Relaxed structures from a DFT study of these cases, among others:
- the reaction HfCl2* + F* + HCl(g) → HfCl3* + HF(g) at a top Hf atom (originally bonded to 6 F) on HfF4(-111)
- the reaction HfCl3* + F* → Hf vacancy + HfFCl3(g) at a top Hf atom (originally bonded to 6 F) on HfF4(-111)
- the reaction Hf* + 4 F* → Hf vacancy + HfF4(g) at a top Hf atom (originally bonded to 6 F) on HfF4(-111)
- the reaction Hf* + 4 F* + 3 HCl(g) → Hf vacancy + HfFCl3(g) + 3 HF(g) at a top Hf atom (originally bonded to 6 F) on HfF4(-111)
- the etch reaction HfF4(s) + 3 HCl(g) → HfFCl3(g) + 3 HF(g) of bulk HfF4 (C2/c)
- the reaction HfCl2* + F* + SiCl4(g) → HfCl3* + SiFCl3(g) at a top Hf atom (originally bonded to 6 F) on HfF4(-111)
- the reaction Hf* + 4 F* + 3 SiCl4(g) → Hf vacancy + HfFCl3(g) + 3 SiFCl3(g) at a top Hf atom (originally bonded to 6 F) on HfF4(-111)
- a top Hf atom (originally bonded to 6 F) carrying 2 Cl (the surface has 2 F fewer) on HfF4(-111)

They can include metastable forms and reference structures, such as a clean host or a free molecule. Learned potentials proposed many of the starting structures, and made any amorphous part.

A slab (Cl3F153Hf39), relaxed in r2SCAN+rVV10 with the first 69 atoms held:
195
Lattice="12.5099 0 0 -5.5877 14.193 0 0 0 35" pbc="T T F"
F 2.806 2.562 6
F 9.289 7.303 6.003
F 3.25 12.025 6.001
F 7.399 2.317 6.46
F 1.357 7.042 6.458
F 7.832 11.774 6.458
F 9.179 4.508 6.99
F 3.135 9.234 7.002
F -2.896 13.965 7
Hf 2.873 1.562 7.592
Hf 9.352 6.297 7.591
Hf 3.318 11.026 7.593
F 4.962 1.694 7.654
F -1.068 6.424 7.657
F 5.406 11.157 7.656
F 10.967 2.08 7.878
F 4.935 6.812 7.878
F -1.099 11.543 7.879
F 0.926 1.595 8.066
F 7.404 6.326 8.066
F 1.37 11.058 8.068
Hf 6.797 2.468 8.224
Hf 0.766 7.2 8.225
Hf 7.242 11.93 8.226
F 5.95 4.295 8.403
F -0.084 9.026 8.404
F 6.392 13.757 8.407
F 2.838 3.26 8.813
F 9.318 7.992 8.816
F 3.283 12.723 8.813
F 7.476 0.687 8.967
F 1.449 5.42 8.967
F 7.925 10.15 8.967
F 8.323 3.148 9.326
F 2.291 7.88 9.329
F -3.742 12.61 9.329
F 3.163 0.768 9.55
Hf 11.789 1.54 9.489
F 9.638 5.498 9.549
Hf 5.758 6.271 9.489
Hf -0.275 11.001 9.49
F 3.607 10.232 9.551
F 9.937 0.584 9.859
F 3.909 5.311 9.859
F -2.126 10.045 9.86
F 5.786 2.323 10.029
F 0.604 3.093 10.028
F -0.245 7.053 10.029
F 7.082 7.824 10.027
F 6.231 11.78 10.029
F 1.05 12.554 10.03
F 10.603 3.17 10.136
F 4.571 7.9 10.135
F -1.461 12.632 10.136
F 0.861 0.434 10.394
F 7.336 5.162 10.395
F 1.303 9.893 10.395
Hf 2.266 4.192 10.596
Hf 8.743 8.924 10.597
Hf 2.71 13.655 10.597
F 3.833 2.986 11.087
Hf 9.09 4.203 11.057
F -2.197 7.72 11.088
Hf 3.058 8.934 11.057
F 4.281 12.452 11.087
Hf -2.975 13.665 11.057
F 6.87 0.623 11.476
F 0.838 5.354 11.476
F 7.316 10.086 11.477
F 11.552 1.491 11.612
F 5.51 6.224 11.617
F -0.526 10.947 11.621
F 4.399 0.501 11.699
F -1.633 5.233 11.699
F 4.842 9.964 11.695
F 7.505 3.019 11.782
F 1.47 7.753 11.785
F -4.57 12.489 11.786
Hf 5.53 2.196 12.034
Hf -0.499 6.922 12.043
Hf 5.98 11.648 12.047
F 9.231 0.402 12.228
F 3.195 5.137 12.246
F -2.839 9.866 12.244
F 1.703 3.039 12.287
F 8.182 7.786 12.306
F 2.157 12.491 12.289
F 9.877 3.014 12.579
F 8.552 5.35 12.646
F 3.85 7.755 12.595
F -2.2 12.469 12.588
F 2.083 0.614 12.651
F 2.522 10.058 12.67
F 5.472 4.089 12.836
F -0.569 8.815 12.861
F 5.905 13.547 12.854
Hf 10.637 1.266 13.43
F 3.926 2.252 13.424
F -2.106 6.976 13.422
F 4.37 11.698 13.422
Hf 4.602 6.003 13.456
Hf -1.437 10.724 13.459
F 0.123 1.535 13.841
F 6.297 1.58 13.804
F 0.272 6.313 13.818
F 6.593 6.283 13.847
F 0.556 11.005 13.849
F 6.752 11.031 13.825
Hf 2.057 2.111 14.172
Hf 8.538 6.842 14.18
Hf 2.501 11.559 14.18
F 8.717 1.525 14.293
F 2.685 6.306 14.325
F -3.351 10.984 14.345
F 1.44 4.052 14.493
F 1.823 13.487 14.489
F 7.879 8.762 14.551
F 10.765 2.77 14.912
F -1.328 12.24 14.942
F 2.677 0.226 14.998
F 9.218 4.967 14.968
F 4.726 7.497 14.986
F 3.16 9.692 15.033
F 4.671 4.814 15.133
F 10.747 0.132 15.158
F -1.327 9.581 15.186
Hf 7.204 1.141 15.616
Hf 1.197 5.882 15.644
F 3.466 2.482 15.742
F -2.557 7.254 15.735
Hf 7.655 10.603 15.679
F 3.918 11.981 15.725
F 5.321 0.174 15.762
F -0.666 4.887 15.763
F 5.769 9.656 15.79
F 1.038 2.116 16.006
F 7.535 6.767 16.013
F 1.487 11.535 16.013
F 6.012 2.724 16.083
F 0.003 7.467 16.101
F 6.484 12.209 16.082
F 3.066 14.18 16.402
F 8.636 2.557 16.505
Hf 10.133 3.936 16.487
F 2.648 4.724 16.458
F -3.387 9.471 16.502
Hf -1.958 13.42 16.522
F 2.621 7.311 16.584
Hf 4.107 8.696 16.568
F -3.447 12.038 16.577
Hf 4.374 3.805 17.106
Hf -1.641 8.558 17.122
Hf 4.82 13.349 17.058
F 6.094 4.932 17.239
F 12.165 0.226 17.31
F 0.092 9.668 17.349
F 11.409 2.605 17.428
F 8.587 4.895 17.416
F -0.662 12.071 17.438
F 2.11 0.244 17.474
F 5.463 7.383 17.485
F 2.58 9.709 17.508
F 6.879 0.899 17.621
F 0.854 5.647 17.646
F 7.27 10.336 17.698
F 4.385 0.192 18.13
Hf 0.798 1.809 18.06
F 2.626 2.71 18.094
F -1.654 4.927 18.097
Hf 7.291 6.425 18.06
F 9.08 7.381 18.078
Hf 1.242 11.28 18.072
F 3.039 12.21 18.075
F 4.864 9.669 18.199
F 9.956 0.355 18.461
F 3.975 4.995 18.535
F 5.602 12.161 18.532
F 5.203 2.599 18.616
F -0.848 7.319 18.627
F -2.077 9.686 18.584
F 0.424 3.594 19.199
F 0.863 13.06 19.222
Hf 5.915 0.845 19.468
Hf -0.151 5.558 19.47
F 7.246 5.339 19.592
Hf 6.288 10.527 19.552
F 0.722 0.94 19.717
F 1.173 10.405 19.728
Cl 6.931 8.183 19.977
F 7.406 1.558 20.356
F 1.31 6.274 20.405
Cl -4.396 11.605 20.466
F -1.427 5.314 20.831
F 4.666 0.654 20.862
Cl 4.672 10.672 21.199

A slab (Cl3F153Hf39), relaxed in r2SCAN+rVV10 with the first 69 atoms held:
195
Lattice="12.5099 0 0 -5.5877 14.193 0 0 0 35" pbc="T T F"
F 2.806 2.562 6
F 9.289 7.303 6.003
F 3.25 12.025 6.001
F 7.399 2.317 6.46
F 1.357 7.042 6.458
F 7.832 11.774 6.458
F 9.179 4.508 6.99
F 3.135 9.234 7.002
F -2.896 13.965 7
Hf 2.873 1.562 7.592
Hf 9.352 6.297 7.591
Hf 3.318 11.026 7.593
F 4.962 1.694 7.654
F -1.068 6.424 7.657
F 5.406 11.157 7.656
F 10.967 2.08 7.878
F 4.935 6.812 7.878
F -1.099 11.543 7.879
F 0.926 1.595 8.066
F 7.404 6.326 8.066
F 1.37 11.058 8.068
Hf 6.797 2.468 8.224
Hf 0.766 7.2 8.225
Hf 7.242 11.93 8.226
F 5.95 4.295 8.403
F -0.084 9.026 8.404
F 6.392 13.757 8.407
F 2.838 3.26 8.813
F 9.318 7.992 8.816
F 3.283 12.723 8.813
F 7.476 0.687 8.967
F 1.449 5.42 8.967
F 7.925 10.15 8.967
F 8.323 3.148 9.326
F 2.291 7.88 9.329
F -3.742 12.61 9.329
F 3.163 0.768 9.55
Hf 11.789 1.54 9.489
F 9.638 5.498 9.549
Hf 5.758 6.271 9.489
Hf -0.275 11.001 9.49
F 3.607 10.232 9.551
F 9.937 0.584 9.859
F 3.909 5.311 9.859
F -2.126 10.045 9.86
F 5.786 2.323 10.029
F 0.604 3.093 10.028
F -0.245 7.053 10.029
F 7.082 7.824 10.027
F 6.231 11.78 10.029
F 1.05 12.554 10.03
F 10.603 3.17 10.136
F 4.571 7.9 10.135
F -1.461 12.632 10.136
F 0.861 0.434 10.394
F 7.336 5.162 10.395
F 1.303 9.893 10.395
Hf 2.266 4.192 10.596
Hf 8.743 8.924 10.597
Hf 2.71 13.655 10.597
F 3.833 2.986 11.087
Hf 9.09 4.203 11.057
F -2.197 7.72 11.088
Hf 3.058 8.934 11.057
F 4.281 12.452 11.087
Hf -2.975 13.665 11.057
F 6.87 0.623 11.476
F 0.838 5.354 11.476
F 7.316 10.086 11.477
F 11.55 1.49 11.616
F 5.51 6.219 11.616
F -0.528 10.943 11.624
F 4.398 0.499 11.699
F -1.631 5.229 11.694
F 4.847 9.961 11.699
F 7.5 3.022 11.783
F 1.462 7.758 11.784
F -4.572 12.489 11.785
Hf 5.528 2.195 12.033
Hf -0.499 6.922 12.04
Hf 5.981 11.648 12.05
F 9.23 0.398 12.23
F 3.196 5.131 12.243
F -2.843 9.864 12.247
F 1.7 3.037 12.287
F 8.181 7.782 12.297
F 2.156 12.484 12.278
F 9.873 3.009 12.58
F 8.553 5.346 12.648
F 3.84 7.743 12.582
F -2.205 12.464 12.59
F 2.081 0.611 12.652
F 2.523 10.058 12.668
F 5.467 4.086 12.848
F -0.578 8.812 12.872
F 5.903 13.548 12.857
Hf 10.635 1.261 13.437
F 3.922 2.247 13.42
F -2.106 6.963 13.413
F 4.368 11.697 13.414
Hf 4.603 5.999 13.455
Hf -1.44 10.721 13.464
F 0.12 1.527 13.849
F 6.292 1.587 13.805
F 0.276 6.32 13.816
F 6.594 6.287 13.839
F 0.556 10.995 13.856
F 6.754 11.088 13.861
Hf 2.056 2.11 14.171
Hf 8.537 6.849 14.17
Hf 2.499 11.566 14.174
F 8.713 1.517 14.292
F 2.689 6.285 14.319
F -3.352 10.977 14.359
F 1.427 4.049 14.494
F 7.884 8.772 14.533
F 1.793 13.487 14.458
F 10.758 2.767 14.916
F 4.715 7.518 14.945
F -1.328 12.242 14.942
F 2.681 0.229 15.001
F 9.199 4.972 14.984
F 3.161 9.702 15.029
F 10.729 0.118 15.171
F 4.704 4.841 15.16
F -1.329 9.588 15.203
Hf 7.199 1.142 15.613
Hf 1.193 5.879 15.638
F 3.468 2.495 15.732
F -2.56 7.263 15.711
Hf 7.655 10.602 15.704
F 3.923 11.984 15.713
F 5.315 0.18 15.769
F -0.681 4.894 15.752
F 5.803 9.621 15.795
F 1.045 2.114 16.004
F 7.53 6.779 16.002
F 1.496 11.548 16.013
F 6.01 2.727 16.085
F -0.011 7.46 16.101
F 6.422 12.165 16.215
F 2.657 4.733 16.446
F 3.021 14.125 16.376
F 8.636 2.55 16.499
Hf 10.128 3.94 16.493
F -3.406 9.448 16.506
Hf -1.958 13.418 16.522
F 2.592 7.327 16.557
Hf 4.107 8.684 16.554
F -3.459 12.042 16.573
Hf 4.373 3.809 17.112
Hf -1.64 8.543 17.123
Hf 4.789 13.351 17.084
F 12.145 0.248 17.292
F 6.114 4.898 17.31
F 11.427 2.634 17.425
F 5.375 7.302 17.431
F 0.111 9.66 17.358
F -0.658 12.064 17.433
F 2.105 0.238 17.473
F 8.582 4.88 17.451
F 2.601 9.718 17.516
F 6.881 0.915 17.622
F 0.853 5.631 17.635
F 7.309 10.362 17.742
Hf 7.298 6.445 18.043
F 4.382 0.179 18.137
Hf 0.794 1.811 18.055
F 2.625 2.706 18.082
F -1.648 4.946 18.093
F 9.14 7.352 18.061
Hf 1.252 11.272 18.062
F 3.082 12.212 18.065
F 4.906 9.652 18.162
F 9.893 0.51 18.337
F 3.955 4.982 18.546
F 5.192 2.59 18.626
F -0.813 7.334 18.636
F -2.066 9.708 18.558
F 0.43 3.592 19.206
F 6.966 8.159 19.168
F 0.889 13.061 19.192
Cl 5.744 12.417 19.315
Hf 5.917 0.84 19.465
Hf -0.138 5.56 19.469
Hf 6.43 10.078 19.632
F 0.718 0.941 19.713
F 7.247 5.537 19.684
F 1.206 10.43 19.735
F 7.409 1.539 20.362
F 1.34 6.264 20.386
F -1.402 5.337 20.842
F 4.677 0.617 20.862
Cl 8.311 10.574 20.865
Cl 4.878 9.494 21.246

A slab (Cl3F153Hf39), relaxed in r2SCAN+rVV10 with the first 69 atoms held:
195
Lattice="12.5099 0 0 -5.5877 14.193 0 0 0 35" pbc="T T F"
F 2.806 2.562 6
F 9.289 7.303 6.003
F 3.25 12.025 6.001
F 7.399 2.317 6.46
F 1.357 7.042 6.458
F 7.832 11.774 6.458
F 9.179 4.508 6.99
F 3.135 9.234 7.002
F -2.896 13.965 7
Hf 2.873 1.562 7.592
Hf 9.352 6.297 7.591
Hf 3.318 11.026 7.593
F 4.962 1.694 7.654
F -1.068 6.424 7.657
F 5.406 11.157 7.656
F 10.967 2.08 7.878
F 4.935 6.812 7.878
F -1.099 11.543 7.879
F 0.926 1.595 8.066
F 7.404 6.326 8.066
F 1.37 11.058 8.068
Hf 6.797 2.468 8.224
Hf 0.766 7.2 8.225
Hf 7.242 11.93 8.226
F 5.95 4.295 8.403
F -0.084 9.026 8.404
F 6.392 13.757 8.407
F 2.838 3.26 8.813
F 9.318 7.992 8.816
F 3.283 12.723 8.813
F 7.476 0.687 8.967
F 1.449 5.42 8.967
F 7.925 10.15 8.967
F 8.323 3.148 9.326
F 2.291 7.88 9.329
F -3.742 12.61 9.329
F 3.163 0.768 9.55
Hf 11.789 1.54 9.489
F 9.638 5.498 9.549
Hf 5.758 6.271 9.489
Hf -0.275 11.001 9.49
F 3.607 10.232 9.551
F 9.937 0.584 9.859
F 3.909 5.311 9.859
F -2.126 10.045 9.86
F 5.786 2.323 10.029
F 0.604 3.093 10.028
F -0.245 7.053 10.029
F 7.082 7.824 10.027
F 6.231 11.78 10.029
F 1.05 12.554 10.03
F 10.603 3.17 10.136
F 4.571 7.9 10.135
F -1.461 12.632 10.136
F 0.861 0.434 10.394
F 7.336 5.162 10.395
F 1.303 9.893 10.395
Hf 2.266 4.192 10.596
Hf 8.743 8.924 10.597
Hf 2.71 13.655 10.597
F 3.833 2.986 11.087
Hf 9.09 4.203 11.057
F -2.197 7.72 11.088
Hf 3.058 8.934 11.057
F 4.281 12.452 11.087
Hf -2.975 13.665 11.057
F 6.87 0.623 11.476
F 0.838 5.354 11.476
F 7.316 10.086 11.477
F 11.544 1.499 11.598
F 5.513 6.245 11.626
F -0.546 10.921 11.612
F 4.406 0.505 11.707
F -1.628 5.229 11.695
F 4.831 9.955 11.686
F 7.503 3.015 11.777
F 1.465 7.759 11.789
F -4.54 12.463 11.785
Hf -0.496 6.922 12.04
Hf 5.982 11.639 12.048
Hf 5.543 2.194 12.056
F 9.233 0.409 12.221
F 3.205 5.158 12.232
F 8.166 7.737 12.242
F -2.85 9.852 12.247
F 1.713 3.087 12.323
F 2.124 12.577 12.366
F 2.085 0.64 12.637
F 9.852 3.014 12.595
F 8.535 5.336 12.646
F 3.849 7.779 12.613
F -2.184 12.475 12.582
F 2.476 10.072 12.655
F 5.477 4.099 12.811
F 5.942 13.54 12.763
F -0.581 8.813 12.899
Hf 10.651 1.247 13.442
F 3.942 2.249 13.448
F -2.11 6.951 13.386
F 4.349 11.678 13.381
Hf 4.601 6.015 13.466
Hf -1.461 10.731 13.459
F 0.124 1.618 13.795
F 0.284 6.35 13.835
F 0.508 11.069 13.814
F 6.352 1.619 13.859
F 6.586 6.312 13.862
F 6.72 11.019 13.856
Hf 8.531 6.854 14.127
Hf 2.456 11.555 14.148
Hf 2.056 2.137 14.179
F 2.694 6.302 14.302
F -3.362 11.024 14.312
F 8.748 1.423 14.356
F 8.052 8.802 14.4
F 1.476 4.087 14.584
F 1.768 13.469 14.773
F 10.725 2.781 14.945
F -1.337 12.281 14.926
F 10.825 0.049 15.025
F 2.651 0.26 14.983
F 9.146 4.989 14.981
F 4.701 7.498 15.049
F 3.307 9.766 14.973
F 4.704 4.784 15.098
F -1.381 9.604 15.229
F 3.753 12.194 15.561
Hf 7.26 1.141 15.705
Hf 1.231 5.936 15.656
F -2.504 7.211 15.665
Hf 7.703 10.59 15.679
F 5.23 0.29 15.777
F 3.431 2.545 15.762
F -0.679 4.928 15.761
F 6.07 9.385 15.823
F 0.968 2.1 15.985
F 7.544 6.915 15.994
F 1.483 11.219 15.993
F -0.036 7.496 16.121
F 6.483 12.203 16.076
F 6.047 2.727 16.178
F 8.563 2.652 16.5
Hf 10.11 3.996 16.484
F 2.759 4.892 16.512
F 2.556 7.477 16.473
F -3.473 9.318 16.496
F -3.396 12.01 16.502
Hf -1.984 13.46 16.511
Hf 4.145 8.851 16.572
F 9.038 0.259 16.722
Hf 4.386 3.816 17.138
Hf -1.683 8.443 17.092
Hf 4.837 13.005 17.089
F 5.987 5.135 17.269
F 4.729 10.704 17.279
F 1.977 0.218 17.398
F 11.883 0.273 17.384
F -0.618 12.122 17.361
F 11.32 2.651 17.464
F 8.513 4.926 17.454
F -0.077 9.66 17.485
F 6.856 0.646 17.613
F 0.858 5.666 17.64
F 5.341 7.63 17.681
F 2.597 9.63 17.706
F 7.466 10.624 17.758
F 2.827 12.332 17.948
Hf 0.715 1.792 18.036
Hf 7.316 6.571 18.028
F 9.312 7.224 18.006
F 2.542 2.683 18.059
F -1.669 5.006 18.076
Hf 1.17 11.233 18.085
F 4.278 0.2 18.171
F 5.225 2.522 18.585
F -2.387 9.624 18.573
F 3.964 4.805 18.696
F -0.78 7.381 18.667
F 7.39 8.4 18.909
F 5.104 12.861 18.937
F 0.379 3.603 19.174
F 0.719 12.967 19.316
Hf 5.837 0.758 19.488
Hf -0.146 5.569 19.476
F 0.665 0.96 19.708
F 7.156 5.739 19.695
Hf 8.284 10.184 19.699
Cl -3.145 12.287 19.742
F 1.12 10.405 19.763
F 7.436 1.446 20.2
F 1.333 6.23 20.416
F -1.431 5.336 20.825
Cl 6.313 10.691 20.785
F 4.695 0.716 20.973
Cl -3.202 8.933 21.373
